DFT results

## zirconium orthogermanate (ZrGeO4) in I41/amd, -1% (001) biaxial strain
rigid-ion Morse (force field) results
energy relative to the unstrained cell: 3.801 meV/atom
mean in-plane stress, positive in tension: -5.227 GPa

## ZrTi3S8 in R-3m, at 6 GPa
optB88-vdW results
remark: without LO-TO splitting
highest zone-center phonon: 397 cm-1

## K2NaInI4 in P2/m, [010] axis strained uniaxially by -0.75%
DFT-LDA results
computed band gap: 2.55 eV

## SrGeF in R-3m
r2SCAN meta-GGA results
remark: doubtful
static dielectric constant: 13.7

## germanium ditelluride (GeTe2) in P63mc
r2SCAN meta-GGA results
remark: doubtful: it includes the strain energy of another functional's geometry
formation energy: 0.10 eV/atom

## Zr3S2Se2Te2 in P3m1
rev-vdW-DF2 results
volume: 26.3 Å³/atom

## Tl2MnSnS4 in I-42m
r2SCAN meta-GGA results
computed band gap: 1.15 eV

## clinosafflorite (cobalt diarsenide), [010] axis strained uniaxially by +0.5%
DFT (PBEsol) results
remark: without LO-TO splitting
highest zone-center phonon: 329 cm-1

## PdNiAgIn2 in P3m1, at 8 GPa
HSE06 hybrid DFT results
computed band gap: 0.00 eV

## Al6P3AsSb2 in P3m1, [0001] axis strained uniaxially by +0.5%
r2SCAN meta-GGA results
computed smallest direct gap: 0.538 eV

## NbW2Au3 in P4/mmm
PET-OMat-S (machine-learned potential) results
bulk modulus: 205 GPa

## AgCuHgSiS4 in I-4
HSE06 hybrid DFT results
computed band gap: 1.55 eV

## NiAs-type MgTe in P63/mmc, +0.5% biaxial strain in the (0001) plane
r2SCAN+D3(BJ)-ATM results
remark: without LO-TO splitting
highest zone-center phonon: 312 cm-1

## Zn4S2SeTe in Pm
PBEsol+D3(BJ) results
formation energy: -0.61 eV/atom

## BaMgO2 in P3121
PBEsol+D3 results
computed band gap: 3.24 eV

## Al3GaN2As2 in Amm2
DFT (PBEsol) results
volume: 15.8 Å³/atom